First-principles data

K2BiNbO6 (Pmm2), on the lattice of K2TaNbO6 by r²SCAN => average nearest-neighbor distance ⟨dNN⟩ 2.117 Å, average of the 6 shortest interatomic distances from the Bi site 2.024 Å
As2O5 (Fdd2) by GGA-PBE (remark: doubtful: it includes the strain energy of another functional's geometry) => ΔEf -0.89 eV/atom; vs measured: As2O5 (orthorhombic, P212121): formation enthalpy -924.9 kJ/mol (298.15 K)